Simulation summary

DFT (PBEsol) predicts that ZrCrN2 (zirconium chromium nitride) (R-3m) has a near-Fermi-level density of states (DOS, window half-width ≈ 0.2 eV) of 0.213 states/eV per atom, a mean Fermi velocity ⟨v_F⟩ of 6.293 10⁵ m/s, a DOS spin polarization near E_F of -84.09 % and a highest spin magnetic moment among all atomic sites of 1.866 μB. DFT (PBE) gives CdMnAsCl (R3m) (-2% biaxial strain in the (10-10) plane) (remark: not the ground state) a net magnetic moment μ of 1.16 μB/atom. DFT (PBEsol) gives orthorhombic tridymite (SiO2) (C2221) (-0.75% biaxial strain in the (001) plane) a strain energy per atom of 0.610 meV atom⁻¹ and an average in-plane stress (tensile positive) of -0.450 GPa. DFT (PBE) gives HfTaSi (hafnium tantalum silicide) (Pnma) a formation energy from the elements of -0.69 eV atom⁻¹. DFT-LDA predicts that CaMnAsBi (I4/mmm) has a highest spin magnetic moment among all atomic sites of 3.955 μB. SCAN gives Pb2HfZrO6 (lead hafnium zirconium oxide) (Fm-3m) (remark: doubtful) a hole effective mass m_h* harmonically averaged over directions of 1.565 m_e. DFT (PBEsol) gives IrRhAl2 (P4/mmm) (-1% biaxial strain in the (001) plane) a near-Fermi-level density of states (DOS, window half-width ≈ 0.2 eV) of 0.324 states/eV per atom, a mean Fermi velocity ⟨v_F⟩ of 4.164 10⁵ m/s, a strain energy per atom of 2.953 meV atom⁻¹ and an average in-plane stress (tensile positive) of -3.213 GPa. PBE+D3(BJ) gives Zn2PCl (P3m1) (-2.4% biaxial strain in the (0001) plane) a computed band gap E_g of 0.00 eV.